Q: What does r²SCAN+rVV10 give for orthorhombic BaPd2Bi (Pmmn)?
A: The spin polarization of the current (negative for minority spin) is 0.00 %, the √⟨v_F²⟩ is 5.20 10⁵ m/s, the minimum plasma frequency over all directions is 1.73 eV, the ρ0λ is 23.4 10⁻¹⁶ Ω m², the ρ × λ (best axis) is 13.6 10⁻¹⁶ Ω m² and the ρλ figure of merit along the least favorable axis is 57.2 10⁻¹⁶ Ω m².

Q: What does HSE06 give for trigonal Bi2Ge2S5 (P-3m1)?
A: The computed Eg is 0.98 eV.

Task: estimate the r²SCAN result for Sc4O5 (I4/m).
Answer: incompressibility 171 GPa

Task: estimate the r²SCAN result for the (11-20) surface of rhombohedral Mg3V2O8 (R-3m).
Answer: γ_surf 1.24 J/m2